DFT results

- garnet Y3Al5O12 in Ia-3d, interstitial La (La_i) diffusion, +3 charge state: hybrid DFT (HSE06) (remark: r2SCAN's barrier changed by -0.34 eV from the smaller supercell to the larger, so it may not be converged in the cell's size; In r2SCAN a form with the displaced host atom further from the guest, or the host further rearranged, lies up to 0.4 eV below the lowest compact form) energy barrier for three-dimensional migration 1.76 eV
- InP, As migration by the interstitial mechanism, zinc-blende, charge +1: hybrid DFT (HSE06) (remark: The lowest form's or the saddle's largest moves, in the smaller cell and then in HSE06, add up to over 0.8 Å, so HSE06's value is less sure) migration barrier in all three dimensions 0.73 eV